DFT results

formula	system	theory	remark	result
amorphous In-Ga-Zn oxide (In:Ga:Zn = 10:1:1)	O atom (bonded to 2 In and 1 Ga; to 3 In and 1 Ga without the defect; 3.55 Å from the defect) at interstitial H (charge +1; as a hydroxyl; nearest metals Ga at 2.4 Å, In at 2.6 Å, In at 2.8 Å, In at 2.9 Å and Zn at 3.2 Å)	HSE06 on r2SCAN geometries	such values missed their lab check; a learned potential made the glass; includes a lasting rearrangement of the glass	quadrupole coupling C_Q of ¹⁷O 4.35 MHz
amorphous gallium-zinc oxide (1:1 Ga:Zn)	O atom (bonded to 1 Ga and 2 Zn; 3.12 Å from the defect) at an O vacancy (charge +2; the missing O was bonded to 2 Ga and 1 Zn; nearest metals Ga at 1.8 Å, Zn at 2.5 Å, Ga at 2.6 Å, Ga at 2.7 Å and Ga at 3.4 Å)	HSE06 on r2SCAN geometries	such values missed their lab check; a learned potential made the glass; includes a lasting rearrangement of the glass; the sign means little, as η is near 1	quadrupole coupling C_Q of ¹⁷O -4.19 MHz
amorphous InGaZnO_x (In/Ga/Zn molar ratio 1/2/1)	O atom (bonded to 2 In and 1 Ga; 3.60 Å from the defect) at an O vacancy holding one H (charge -1; as H on metal; the missing O was bonded to 2 In and 1 Ga; nearest metals Zn at 1.6 Å, Ga at 1.7 Å, In at 2.3 Å, In at 2.5 Å and In at 3.7 Å)	r2SCAN	such values missed their lab check; a learned potential made the glass; metals trap two of the electrons, and in HSE06 such forms are almost never as stable as charge +1	quadrupole coupling C_Q of ¹⁷O 5.37 MHz; field-gradient asymmetry η 0.25
amorphous gallium-zinc oxide (1:2 Ga:Zn)	O atom (bonded to 2 Ga and 2 Zn; 2.98 Å from the defect) at an O vacancy holding one H (charge +1; as H on metal; the missing O was bonded to 2 Ga and 1 Zn; nearest metals Zn at 1.9 Å, Ga at 2.0 Å, Ga at 2.4 Å, Zn at 3.2 Å and Ga at 3.3 Å)	r2SCAN	such values missed their lab check; a learned potential made the glass; the sign means little, as η is near 1	quadrupole coupling C_Q of ¹⁷O 2.40 MHz; field-gradient asymmetry η 0.97